Task: estimate the r²SCAN+rVV10 result for Cs3Pm2TbSe6 [C2/m] (remark: 4f levels left out).
Answer: calculated band gap 2.07 eV